Simulation summary

We ran r2SCAN+rVV10 on a bilayer of MoSSe (Se-Mo-S from the bottom) on MoSSe (S-Mo-Se from the bottom) with its upper layer shifted 5/12 of the cell's long diagonal from AbA AbA stacking (under a vertical pressure of 1 GPa, sites lettered from the bottom, anions in capitals, AbA BcB is at 1/3) (remark: not checked against measurements) and found that its relative enthalpy ΔH with respect to AbA BcB stacking is 10.61 meV per unit cell, its vertical distance between the nearest atomic planes of adjacent layers is 3.236 Å and its electrostatic potential jump from the vacuum below to the vacuum above is -30.8 mV.